Formula; Space group; System; Theory; Remark; Result
amorphous InGaZnO4 (cooled at 3 K/ps); -; "O atom (bonded to 1 In, 2 Ga and 1 Zn; to 1 In, 1 Ga and 1 Zn without the defect; 3.55 Å from the defect) at an O vacancy (charge 0; the missing O was bonded to 1 In, 1 Ga and 2 Zn; nearest metals Zn at 1.4 Å, Zn at 1.7 Å, In at 2.3 Å, Ga at 2.7 Å and Ga at 3.1 Å)"; DFT (r2SCAN); "such values missed their lab check; a learned potential made the glass; includes a lasting rearrangement of the glass"; "¹⁷O quadrupole coupling C_Q (eQV_zz/h) -2.48 MHz; η (EFG) 0.37"
m-HfO2 (110) slab in vacuum (P21/c, 8 cation layers); -; 1 HF adsorbed on each surface per 38 Å² cell; r2SCAN+rVV10; not checked against measurements; "out-of-plane distance between metal-ion layers 1 and 2, numbered from each free surface and averaged over the two 1.385 Å; out-of-plane distance between metal-ion layers 2 and 3, numbered from each free surface and averaged over the two 2.173 Å; out-of-plane distance between metal-ion layers 3 and 4, numbered from each free surface and averaged over the two 1.473 Å; out-of-plane distance between metal-ion layers 4 and 5, numbered from each free surface and averaged over the two 2.129 Å"
alpha-quartz SiO2; P3221; Ga on Si's site next to interstitial H, net spin 1 μB at charge +1 and 0 μB at charge 0; HISS; this method missed its lab check; "E(+/0) - E_VBM 0.80 eV; E_CBM - E(+/0) 8.17 eV"
clean Mo(110); -; "C atom (bonded to O and Ru, and to 3 Mo of the surface; one of 3 alike) of intact adsorbed tricarbonyl(2,3-dimethylbutadiene)ruthenium, adsorbate coverage of 0.89 per nm²"; r2SCAN ΔSCF on r2SCAN+rVV10 geometries; "its lab check passed, but had no case like this; at best metastable, as a reacted form is lower"; C 1s binding energy (referenced to the Fermi level, calibrated to one measured line) 284.70 eV
the Σ19 (116)[1-10] symmetric tilt grain boundary in fcc Al; -; -; PBEsol + Landauer transport; "the same calculation in r2SCAN missed its lab check; a lower structure may exist"; "Sharvin-corrected specific resistance 0.295 fΩ m²; mean electron reflection probability 31.1 %; conductance per area from the Landauer formula 1.056 ×10¹⁵ S/m²"
amorphous Al2O3 film surface with an areal OH density of 7.2/nm²; -; "reaction O-[C4H12NSi]* + HfCl4 → O-HfCl3* + [C4H12NSi]Cl at a full inhibitor layer of bis(dimethylamino)dimethylsilane (bound by SiMe2(NMe2)2 + H* → SiC4H12N* + C2H7N; 1.8 per nm²), slab cell with a surface area of 1.11 nm²"; r2SCAN+rVV10; "not checked against measurements; one patch of a glass that a learned potential made; the separated products may be too high; the slab has a lower form"; ΔE_r for non-interacting reactants going to non-interacting products -0.65 eV
CH2CHCHCH2 on Ru(0001); -; lateral cell area: 1.02 nm²; rev-vdW-DF2; a forced packing, past saturation; average adsorption energy per adsorbate at a coverage of 4.9 nm⁻² (negative if bound) -1.12 eV
Rh-on-Rh(211) thermal ALD with a cyclopentadienyl(butadiene)rhodium dose ahead of each HCOOH dose; -; doses: 10 Pa for 2 s then 100 Pa for 10 s, with 5 s purges; a mean-field microkinetic model on optB88-vdW//rev-vdW-DF2 (worse than guessing on published processes); "this model missed its lab check; every site acts as a step edge in the model; the precursor already loosens a ligand as it lands; the model has no sink for the precursor's carbon, so any that stays limits growth; no sign that the precursor is stable"; atomic layer deposition window, upper temperature (scanned 50–400 °C) 400 °C
reaction AlH3(N(CH3)3)* → AlH3* + N(CH3)3* on Al-terminated γ-TiAl(110); -; -; rev-vdW-DF2; this method missed its lab check; "E_a from the adsorbed reactant 1.01 eV; energy of the activated complex relative to the reactant in the gas phase -0.89 eV"
rock-salt Ga0.75Sc0.25N doped with 16.7 at.% Y (cation basis); -; fully relaxed, single Ga28Sc12Y8N48 SQS; HSE06 on r2SCAN+rVV10 geometries; the same calculation in r2SCAN+rVV10 missed its lab check; relative energy with respect to the wurtzite phase 339.3 meV per formula unit
clean W(110); -; "surface W atom (bonded to 10 W, and to W and Cl of the adsorbate; level with the adsorbate-free surface's top heavy atom; one of 2 alike) beside reacted WCl5 (split into Cl3W (on W) and 2 × Cl (on W)), adsorbate coverage of 0.88 per nm²"; PBEsol ΔSCF on r2SCAN+rVV10 geometries; "its lab check passed, but had no case like this; other products may be lower"; "W 4f7/2 binding energy (referenced to the Fermi level, calibrated to one measured line) 31.19 eV; E_B(W 4f7/2) − E_B(substrate W 4f7/2) -0.21 eV"
hydrogen interstitial (H_i) in a-In-Ga-Zn-O with In:Ga:Zn = 1:3:2; -; 168-atom supercell, sample 2; HSE06 (relaxed in HSE06) + transition-state theory with r2SCAN prefactors; "a learned potential made the glass; the activation energy is too high, to judge by measurements"; "log D (base 10, D in cm²/s) at 100 °C with E_F pinned at the CBM and trapping in the -1 charge state -19.2; log D (base 10, D in cm²/s) at 200 °C with E_F pinned at the CBM and trapping in the -1 charge state -15.3; log D (base 10, D in cm²/s) at 300 °C with E_F pinned at the CBM and trapping in the -1 charge state -12.7; log D (base 10, D in cm²/s) at 400 °C with E_F pinned at the CBM and trapping in the -1 charge state -11.0"
otherwise H-covered Si(001)-2×1; -; "reaction BH2* + H* → BH* + H2(g) (elimination from an adsorbed fragment; the group's H leaves with the other site's H) at the two atoms of one dimer (Si-BH2 and Si-H), 2.36 nm² cell"; RPBE//r2SCAN+rVV10; "not checked against measurements; the path's product lies well above the lowest"; reverse activation barrier measured from the adsorbed final state 0.66 eV